DFT results

compound, symmetry, method, mean atomic volume [Å³/atom]
orthorhombic Cu2SiSe2S, "Cmc21, no. 36", r2SCAN+rVV10, 19.2